DFT results

Within r2SCAN, GeSi3 (P-4m2) (-2.4% biaxial strain in the (001) plane) is found to have a lattice constant a of 3.791 Å, a lattice constant c of 5.581 Å, a density of 3.248 g/cm³, a mean distance to the nearest neighbour of 2.346 Å, a shortest distance from Si to its first shell of neighbours of 2.338 Å and a longest distance from Si to its first shell of neighbours of 2.370 Å.